Computed values

RbBF4 [Pnma], holes / r2SCAN with spin–orbit coupling (remark: The holes are so heavy that they may hop rather than move in bands, which the calculation assumes) / thermoelectric power (TEP) at 600 K with doping of 1e+18 per cubic centimetre 948 μV/K / thermoelectric power (TEP) at 600 K with doping of 1e+19 per cubic centimetre 750 μV/K / thermoelectric power (TEP) at 600 K with doping of 1e+20 per cubic centimetre 551 μV/K / thermoelectric power (TEP) at 600 K with doping of 1e+21 per cubic centimetre 353 μV/K
shortite Na2Ca2(CO3)3, n-type carriers / HSE06 with spin–orbit coupling / thermoelectric power (TEP) at 600 K with doping of 1e+18 per cubic centimetre -543 μV/K / thermoelectric power (TEP) at 600 K with doping of 1e+19 per cubic centimetre -346 μV/K / thermoelectric power (TEP) at 600 K with doping of 1e+20 per cubic centimetre -162 μV/K / thermoelectric power (TEP) at 600 K with doping of 1e+21 per cubic centimetre -42 μV/K
cubic Sr2InTaO6 [Fm-3m, no. 225], hole-type charge carriers / HSE06 with spin–orbit coupling / thermoelectric power (TEP) at 600 K with doping of 1e+18 per cubic centimetre 825 μV/K / thermoelectric power (TEP) at 600 K with doping of 1e+19 per cubic centimetre 626 μV/K / thermoelectric power (TEP) at 600 K with doping of 1e+20 per cubic centimetre 429 μV/K / thermoelectric power (TEP) at 600 K with doping of 1e+21 per cubic centimetre 235 μV/K
wurtz-stannite Cu2MgSiSe4, hole-type charge carriers / r2SCAN with spin–orbit coupling / thermoelectric power (TEP) at 600 K with doping of 1e+18 per cubic centimetre 634 μV/K / thermoelectric power (TEP) at 600 K with doping of 1e+19 per cubic centimetre 437 μV/K / thermoelectric power (TEP) at 600 K with doping of 1e+20 per cubic centimetre 252 μV/K / thermoelectric power (TEP) at 600 K with doping of 1e+21 per cubic centimetre 123 μV/K
WMo3Te2Se6 [P3m1], electrons / HSE06 with spin–orbit coupling / thermoelectric power (TEP) at 600 K with doping of 1e+18 per cubic centimetre -598 μV/K / thermoelectric power (TEP) at 600 K with doping of 1e+19 per cubic centimetre -404 μV/K / thermoelectric power (TEP) at 600 K with doping of 1e+20 per cubic centimetre -216 μV/K / thermoelectric power (TEP) at 600 K with doping of 1e+21 per cubic centimetre -93 μV/K
monoclinic NH4VO2(SO4)·3H2O [P21, no. 4], n-type carriers / HSE06 with spin–orbit coupling (remark: The electrons are so heavy that they may hop rather than move in bands, which the calculation assumes) / thermoelectric power (TEP) at 600 K with doping of 1e+18 per cubic centimetre -789 μV/K / thermoelectric power (TEP) at 600 K with doping of 1e+19 per cubic centimetre -590 μV/K / thermoelectric power (TEP) at 600 K with doping of 1e+20 per cubic centimetre -392 μV/K / thermoelectric power (TEP) at 600 K with doping of 1e+21 per cubic centimetre -189 μV/K
rhombohedral HgGaSbTe [R3m, no. 160], n-type carriers / r2SCAN with spin–orbit coupling (remark: The undoped crystal's own electrons and holes change the coefficient by 10 μV/K or more up to 10¹⁸ per cm³ at 300 K, up to 10¹⁹ at 600 K and up to 10¹⁹ at 900 K, and the second set's often at heavier doping and lower temperature too. Those values hang on the gap, and on giving electrons and holes the same relaxation time. r2SCAN can close a real gap. HSE06 gives these bands a gap of 0.01 eV) / thermoelectric power (TEP) at 600 K with doping of 1e+18 per cubic centimetre -86 μV/K / thermoelectric power (TEP) at 600 K with doping of 1e+19 per cubic centimetre -133 μV/K / thermoelectric power (TEP) at 600 K with doping of 1e+20 per cubic centimetre -107 μV/K
NaGeTaO5 [C2/c], holes / HSE06 with spin–orbit coupling (remark: The holes are so heavy that they may hop rather than move in bands, which the calculation assumes) / thermoelectric power (TEP) at 600 K with doping of 1e+18 per cubic centimetre 819 μV/K / thermoelectric power (TEP) at 600 K with doping of 1e+19 per cubic centimetre 621 μV/K / thermoelectric power (TEP) at 600 K with doping of 1e+20 per cubic centimetre 422 μV/K / thermoelectric power (TEP) at 600 K with doping of 1e+21 per cubic centimetre 225 μV/K